First-principles data

TmAlSi (Cmcm)
functional: DFT (r2SCAN)
shear modulus of elasticity: 72.0 GPa
E-modulus: 174 GPa
Poisson coefficient: 0.21
volumetric mass density: 6.60 g/cm3
bulk modulus −V(∂P/∂V): 99.0 GPa
universal elastic anisotropy index: 0.24